DFT results

r2SCAN meta-GGA predicts that Ca2MgGa3 (#166) has a ρλ along the c-axis of 16.40 10⁻¹⁶ Ω m².

DFT (PBEsol) predicts that TiVB4 (#191) (1 + 1 superlattice) has a ρλ along the c-axis of 10.25 10⁻¹⁶ Ω m².